Simulation summary

Ga3InNP2As in Pmm2
functional: DFT (PBEsol)
minimum optical phonon frequency ω_min at the Γ point (imaginary modes negative): 72.85 cm⁻¹

Sc3Bi2Se in Immm, on the lattice of Sc3Sb2Se
functional: PET-OMAD-S (machine-learned potential)
minimum optical phonon frequency ω_min at the Γ point (imaginary modes negative): 33.43 cm⁻¹

wolframite-type nickel(II) tungstate
functional: DFT (PBEsol)
remark: not the ground state
minimum optical phonon frequency ω_min at the Γ point (imaginary modes negative): 97.86 cm⁻¹

Cu4Lu4O4SSe3 in P4mm
functional: DFT (PBEsol)
minimum optical phonon frequency ω_min at the Γ point (imaginary modes negative): 45.78 cm⁻¹

InPt3 in I4/mmm
functional: DFT (r2SCAN)
minimum optical phonon frequency ω_min at the Γ point (imaginary modes negative): 74.83 cm⁻¹

PbGeSi4 in P3m1
functional: DFT (PBEsol)
minimum optical phonon frequency ω_min at the Γ point (imaginary modes negative): 25.49 cm⁻¹

Ag2CdI4 in I-42m
functional: DFT (PBEsol)
minimum optical phonon frequency ω_min at the Γ point (imaginary modes negative): 32.41 cm⁻¹
mean high-frequency relative permittivity: 5.077
n_∞ (orientational average): 2.253
optical birefringence (extraordinary minus ordinary): 0.006

InPt2Zn in Pmm2, +0.5% biaxial strain in the (010) plane
functional: DFT (r2SCAN)
minimum optical phonon frequency ω_min at the Γ point (imaginary modes negative): 48.48 cm⁻¹

TeSe2 in C2/m, -1% uniaxial strain along [001]
functional: r2SCAN+D3(BJ)
minimum optical phonon frequency ω_min at the Γ point (imaginary modes negative): -80.44 cm⁻¹

Cs2PdSe2 in Immm, on the lattice of Cs2PdS2
functional: DFT (r2SCAN)
minimum optical phonon frequency ω_min at the Γ point (imaginary modes negative): 37.27 cm⁻¹
mean high-frequency relative permittivity: 6.063
n_∞ (orientational average): 2.462

LiTaF6 in Fm-3m
functional: DFT (r2SCAN)
minimum optical phonon frequency ω_min at the Γ point (imaginary modes negative): -32.88 cm⁻¹
mean high-frequency relative permittivity: 1.988
n_∞ (orientational average): 1.410
optical birefringence (extraordinary minus ordinary): 0.000

Co3MoTi4 in P4/mmm
functional: HSE12
minimum optical phonon frequency ω_min at the Γ point (imaginary modes negative): 71.71 cm⁻¹

W5AlTa4 in P4/mmm, +1% biaxial strain in the (001) plane
functional: hybrid DFT (HSE06)
minimum optical phonon frequency ω_min at the Γ point (imaginary modes negative): 43.30 cm⁻¹

SnGe7Si4 in P3m1
functional: DFT (r2SCAN)
minimum optical phonon frequency ω_min at the Γ point (imaginary modes negative): 42.93 cm⁻¹

LuIr4Au in F-43m, on the lattice of LuNi4Au
functional: MACE-MPA-0 (machine-learned potential)
minimum optical phonon frequency ω_min at the Γ point (imaginary modes negative): -40.21 cm⁻¹

Au3Mo in R-3m
functional: DFT (PBEsol)
minimum optical phonon frequency ω_min at the Γ point (imaginary modes negative): 42.15 cm⁻¹